Calculated properties

| Compound | Case | Method | Remark | Result |
|---|---|---|---|---|
| reaction Ru(dmbd)* + O* → Ru* + CH3C(CH2)C(CH3)CH2O* on Ru(10-15) | dmbd: 2,3-dimethylbutadiene | harmonic transition-state theory on rev-vdW-DF2 | this method missed its lab check on barriers; the saddle is only one stage's, and another may be higher; DFT didn't follow the whole path | log10 of the forward rate constant in s⁻¹ (200 °C, per site at unit coverages) -11.6; log10 of the forward rate constant in s⁻¹ (300 °C, per site at unit coverages) -7.2; log10 of the forward rate constant in s⁻¹ (400 °C, per site at unit coverages) -4.2; log10 of the backward rate constant in s⁻¹ (300 °C, per site at unit coverages) 2.9 |
| *CHCC → *CCC + *H over Mo(111) | - | harmonic transition-state theory on RPBE//rev-vdW-DF2 | - | log10 of the forward rate constant in s⁻¹ (200 °C) -0.8; log10 of the forward rate constant in s⁻¹ (300 °C) 1.5; log10 of the forward rate constant in s⁻¹ (400 °C) 3.2; log10 of the backward rate constant in s⁻¹ (300 °C, per site at unit coverages) 5.9 |